amorphous InGaZnO_x (In/Ga/Zn molar ratio 3/1/1), O atom (bonded to 3 In at 2.09 to 2.15 Å), pristine, quenched model 3 by r²SCAN (remark: such values missed their lab check; a learned potential made the glass) → ¹⁷O quadrupole coupling constant (C_Q) 3.96 MHz, asymmetry parameter of the nuclear quadrupole interaction 0.21
amorphous InGaZnO4 of low density (5.24 g/cm³), O atom (bonded to 1 In, 1 Ga and 1 Zn; 3.79 Å from the defect) at interstitial H (charge -1; as H on metal; nearest metals In at 1.8 Å, In at 1.9 Å, Zn at 2.8 Å, Zn at 3.0 Å and Zn at 3.3 Å) by HSE06 on r2SCAN geometries (remark: such values missed their lab check; a learned potential made the glass; usually not the lowest form at this charge; includes a lasting rearrangement of the glass; the sign means little, as η is near 1) → ¹⁷O quadrupole coupling constant (C_Q) 4.93 MHz
amorphous InGaZnO_x (In/Ga/Zn molar ratio 2/2/1), O atom (bonded to 1 In, 1 Ga and 1 Zn at 1.88 to 2.06 Å), pristine, quenched model 4 by HSE06 on r2SCAN geometries (remark: such values missed their lab check; a learned potential made the glass) → ¹⁷O quadrupole coupling constant (C_Q) 5.07 MHz
non-crystalline In-Zn oxide of metal composition In:Zn = 1:5, O atom (bonded to 1 In and 3 Zn; 3.50 Å from the defect) at interstitial H (charge +1; as a hydroxyl; nearest metals Zn at 2.4 Å, In at 2.8 Å, Zn at 2.8 Å, Zn at 2.8 Å and In at 2.9 Å) by HSE06 on r2SCAN geometries (remark: such values missed their lab check; a learned potential made the glass; includes a lasting rearrangement of the glass) → ¹⁷O quadrupole coupling constant (C_Q) 5.38 MHz
amorphous In-Zn oxide (In:Zn = 1:1), O atom (bonded to 1 In and 3 Zn at 1.91 to 2.25 Å), defect-free, quenched sample 2 by r²SCAN (remark: such values missed their lab check; a learned potential made the glass; the sign means little, as η is near 1) → ¹⁷O quadrupole coupling constant (C_Q) -1.13 MHz, asymmetry parameter of the nuclear quadrupole interaction 0.92
amorphous InGaZnO_x (In/Ga/Zn molar ratio 1/1/2), O atom (bonded to 1 Ga and 2 Zn; 3.91 Å from the defect) at interstitial H (charge +1; as a hydroxyl; nearest metals In at 2.5 Å, In at 2.6 Å, Zn at 2.7 Å, In at 2.8 Å and Zn at 2.8 Å) by LAK on r2SCAN geometries (remark: such values missed their lab check; a learned potential made the glass) → ¹⁷O quadrupole coupling constant (C_Q) 4.33 MHz
amorphous In-Ga-Zn oxide (In:Ga:Zn = 3:1:2), O atom (bonded to 2 In, 1 Ga and 1 Zn; 2.86 Å from the defect) at an O vacancy holding two H (charge 0; as two H on metals; the missing O was bonded to 2 In and 1 Ga; nearest metals In at 1.8 Å, Ga at 2.1 Å, In at 2.4 Å, Ga at 3.1 Å and Zn at 3.4 Å) by r²SCAN (remark: such values missed their lab check; a learned potential made the glass; includes a lasting rearrangement of the glass) → ¹⁷O quadrupole coupling constant (C_Q) 3.18 MHz, asymmetry parameter of the nuclear quadrupole interaction 0.43
amorphous InGaZnO_x (In/Ga/Zn molar ratio 4/1/1), O atom (bonded to 4 In; 2.31 Å from the defect) at interstitial H (charge +1; as a hydroxyl; nearest metals In at 2.5 Å, In at 2.6 Å, In at 2.8 Å, Ga at 3.1 Å and In at 3.1 Å) by r²SCAN (remark: such values missed their lab check; a learned potential made the glass) → ¹⁷O quadrupole coupling constant (C_Q) 1.57 MHz, asymmetry parameter of the nuclear quadrupole interaction 0.57